{"formula": "amorphous Mg0.35Si0.3B0.27Al0.08OxNy (N/(N+O) = 0.2)", "xc": "r2SCAN+rVV10", "remark": "a learned potential made the glass", "harmonic specific heat at 500 K [kJ/(kg K)]": 1.08, "harmonic specific heat at 600 K [kJ/(kg K)]": 1.14}
{"formula": "amorphous Ga2O3-SnO2 (41.3 mol% SnO2, balance Ga2O3)", "xc": "r2SCAN+rVV10", "remark": "a learned potential made the glass", "harmonic specific heat at 100 K [kJ/(kg K)]": 0.182, "harmonic specific heat at 150 K [kJ/(kg K)]": 0.276, "harmonic specific heat at 200 K [kJ/(kg K)]": 0.350, "harmonic specific heat at 250 K [kJ/(kg K)]": 0.407, "harmonic specific heat at 300 K [kJ/(kg K)]": 0.449, "harmonic specific heat at 400 K [kJ/(kg K)]": 0.503}
{"formula": "amorphous La2O3-BaO (40.8 mol% La2O3, balance BaO)", "xc": "r2SCAN+rVV10", "remark": "a learned potential made the glass", "harmonic specific heat at 500 K [kJ/(kg K)]": 0.343, "harmonic specific heat at 600 K [kJ/(kg K)]": 0.348}
{"formula": "amorphous Fe54Ni18P18B10", "xc": "r²SCAN", "remark": "a learned potential made the glass", "harmonic specific heat at 100 K [kJ/(kg K)]": 0.246, "harmonic specific heat at 150 K [kJ/(kg K)]": 0.344, "harmonic specific heat at 200 K [kJ/(kg K)]": 0.402, "harmonic specific heat at 250 K [kJ/(kg K)]": 0.438, "harmonic specific heat at 300 K [kJ/(kg K)]": 0.461, "harmonic specific heat at 400 K [kJ/(kg K)]": 0.487}
{"formula": "amorphous Mo0.5Si0.5", "xc": "r²SCAN", "remark": "a learned potential made the glass", "harmonic specific heat at 100 K [kJ/(kg K)]": 0.181, "harmonic specific heat at 150 K [kJ/(kg K)]": 0.260, "harmonic specific heat at 200 K [kJ/(kg K)]": 0.307, "harmonic specific heat at 250 K [kJ/(kg K)]": 0.335, "harmonic specific heat at 300 K [kJ/(kg K)]": 0.353, "harmonic specific heat at 400 K [kJ/(kg K)]": 0.373}
{"formula": "amorphous Si56Ge44 oxide", "xc": "r2SCAN+rVV10", "remark": "a learned potential made the glass; the cells have voids", "harmonic specific heat at 500 K [kJ/(kg K)]": 0.761, "harmonic specific heat at 600 K [kJ/(kg K)]": 0.805}
{"formula": "amorphous Co17Fe67P11W5", "xc": "r²SCAN", "remark": "a learned potential made the glass; some cells are partly ordered", "harmonic specific heat at 100 K [kJ/(kg K)]": 0.222, "harmonic specific heat at 150 K [kJ/(kg K)]": 0.301, "harmonic specific heat at 200 K [kJ/(kg K)]": 0.342, "harmonic specific heat at 250 K [kJ/(kg K)]": 0.366, "harmonic specific heat at 300 K [kJ/(kg K)]": 0.380, "harmonic specific heat at 400 K [kJ/(kg K)]": 0.394}
{"formula": "amorphous Al57Si20B16Sr7 oxide", "xc": "r2SCAN+rVV10", "remark": "a learned potential made the glass", "harmonic specific heat at 500 K [kJ/(kg K)]": 0.954, "harmonic specific heat at 600 K [kJ/(kg K)]": 1.01}